First-principles data

* Ac1 Br2 I1 in Cmcm, no. 63, +3% uniaxial deformation along [010], cell otherwise fixed: GGA-PBEsol low-frequency dielectric constant 10.4
* hexagonal close-packed Ag: r²SCAN ρ(300 K) 2.0 μΩ·cm; vs expt.: Ag (Fm-3m): resistivity 1.63 μΩ cm (293 K)
* Ni1 Pt2 Te6 in R-3, no. 148: HSE density of states within about 0.4 eV of the Fermi energy 0.331 states/eV per atom
* Ba2CdGa2O6 in C2/m: HSE average volume per atom 16.3 Å³/atom
* Al1 Co1 La1 in C2/m, no. 12: r²SCAN average volume per atom 20.2 Å³/atom
* CH5NO2 in Pc, no. 7, 2 GPa: r²SCAN+D3(BJ)-ATM average volume per atom 7.7 Å³/atom
* MoNiCu2 in P4mm: r²SCAN Fermi velocity averaged over the Fermi surface 3.725 10⁵ m/s, direction-averaged Drude plasma frequency 5.587 eV, Drude ħω_p (ab-plane component) 6.283 eV, ω_p ∥ c 3.832 eV, product of resistivity and electron mean free path, averaged over directions 8.861 10⁻¹⁶ Ω m², ρλ figure of merit for basal-plane transport 7.332 10⁻¹⁶ Ω m²
* Bi1 O5 Sb1 Si1 in Cm, no. 8: CAM-B3LYP computed energy band gap 6.67 eV
* Cs1 F7 Lu1 Sc1 in Amm2, no. 38: GGA-PBEsol Hill shear modulus 37.04 GPa, Young's modulus (Voigt–Reuss–Hill average) 95.45 GPa, maximum zone-centre vibrational frequency of the computational cell 506.0 cm^-1, energy of mixing ΔE_mix (reference states: CsSc2F7 and CsLu2F7, both in space group Cmmm) 7.014 meV per atom, ν_VRH 0.288, aggregate compressional wave velocity V_P 4.925 km s⁻¹
* HfTiNS in R3m: r²SCAN ρλ figure of merit for basal-plane transport 10.13 10⁻¹⁶ Ω m², product of resistivity and electron mean free path along the c direction 8.535 10⁻¹⁶ Ω m²
* Nb1 Pt1 in P4/mmm, no. 123: HISS (remark: without LO-TO splitting) highest Γ-point phonon frequency 201 cm^-1
* Ag4 Al5 Cu1 in P4/mmm, no. 123: HSE density of states within about 0.2 eV of the Fermi energy 0.301 states/eV per atom
* CuIn4AlSe8 in P-42m: MGGAC computed minimum vertical band gap 1.029 eV
* Ge1 Lu2 Mg1 O6 in R3, no. 146, in the MgIn2GeO6 lattice: HSE06+BSE refractive index at 589 nm including excitonic effects 1.988
* Ge1 O4 Si1 in Cmmm, no. 65, (010) in-plane biaxial strain of +1.6%: MN12-SX computed energy band gap 4.81 eV
* Te2 Zr3 in I4/mmm, no. 139: HSE06+D3(BJ) lowest zone-centre optic mode frequency (negative when imaginary) 75.95 cm^-1
* WNi3 in R-3m: PBEsol+DMFT largest long-lived d-shell local moment in the paramagnetic state 0.142 μ_B, maximum equal-time d-shell moment 1.067 μ_B, mass enhancement m*/m 1.220
* N1 Ti6 in Cmmm, no. 65: GGA-PBEsol density of states within about 0.2 eV of the Fermi energy 0.766 states/eV per atom, Hill shear modulus 81.15 GPa, Young's modulus (Voigt–Reuss–Hill average) 201.5 GPa, ν_VRH 0.242, aggregate compressional wave velocity V_P 6.995 km s⁻¹, polycrystalline transverse sound velocity 4.082 km s⁻¹
* Ag1 Al8 Cu1 W2 in P312, no. 149: r²SCAN phonon-limited basal-plane resistivity at room temperature 126.0 μΩ·cm, c-axis resistivity due to electron-phonon scattering at room temperature 132.3 μΩ·cm, total EPC strength λ 0.921, 300 K electron mean free path 1.923 nm
* In2 Rh3 Ti1 in P4/mmm, no. 123: PBEsol+SOC density of states within about 0.2 eV of the Fermi energy 0.500 states/eV per atom
* In2 Si1 Zr3 in P4/mmm, no. 123: r²SCAN average volume per atom 20.5 Å³/atom
* Ca2 Pd2 Si1 in Immm, no. 71: SG4 (remark: doubtful: it includes the strain energy of another functional's geometry) ΔH_f -0.74 eV/atom
* As1 Rb1 S2 in Cc, no. 9, (010) in-plane biaxial strain of +2%: GGA-PBEsol strain-induced change in total energy 2.635 meV per atom, average in-plane stress (σ_xx + σ_yy)/2 (tensile > 0) 0.635 GPa
* Nb2 Ru1 Ti1 in F-43m, no. 216, 9 GPa: GGA-PBEsol density of states within about 0.2 eV of the Fermi energy 0.906 states/eV per atom, Fermi velocity averaged over the Fermi surface 4.573 10⁵ m/s
* Ru6GeSi2 in P-62m: GGA-PBEsol ρ(300 K) 147.2 μΩ·cm
* Ba2 Bi1 O6 Sc1 in Fm-3m, no. 225: MACE-MPA-0 (machine-learned potential) aggregate compressional wave velocity V_P 5.628 km s⁻¹, polycrystalline transverse sound velocity 3.300 km s⁻¹, Debye temperature from elastic constants 438.8 K
* Ti2TaW5 in C2/m: PBEsol+DMFT computed energy band gap 0.00 eV
* N2 Sc1 Ta1 in P63/mmc, no. 194: GGA-PBEsol density of states within about 0.2 eV of the Fermi energy 0.025 states/eV per atom
* Zr2Sn2PtS10 in P-3m1: vdW-DF-cx directionally averaged hole effective mass (harmonic mean) 1.295 m_0
* Cd2MnI5Cl in Cm, +1.5% uniaxial strain along [100]: MVS net magnetic moment μ 0.56 μ_B/atom
* Co1 Fe4 Ni1 in P2/m, no. 10: HSE12s (remark: doubtful: the cell and its end members may not have kept one structure) energy of mixing ΔE_mix (reference states: Fe2Co and Fe2Ni, both in space group I4/mmm) -8.942 meV per atom
* O4 Sb1 Sc1 in Cmmm, no. 65, +0.8% [010] uniaxial strain: r²SCAN largest Sb–ligand distance in the first coordination shell 2.031 Å, average strain perpendicular to the loading direction -0.083 %